First-principles data

We ran LAK on r2SCAN geometries on a Zn atom (neighbours O at 1.88, 2.02, 2.04 and 2.13 Å; H at 1.70 Å; nearest metal Zn at 2.71 Å; 1.7 Å from the defect) at interstitial H (charge 0; as H on metal; nearest metals Zn at 1.7 Å, Zn at 1.7 Å, Zn at 2.6 Å, Zn at 2.7 Å and Zn at 3.0 Å) in amorphous InGaZnO4 generated with a cooling rate of 270 K/ps (remark: a learned potential made the glass; the isotropic part lacks core polarization; this form is never the stable one in HSE06) and found that its isotropic ⁶⁷Zn hyperfine coupling is -19.8 MHz, its principal ⁶⁷Zn hyperfine value (smallest in size) is -6.1 MHz, its principal ⁶⁷Zn hyperfine value (middle in size) is -17.1 MHz and its principal ⁶⁷Zn hyperfine value (largest in size) is -36.1 MHz.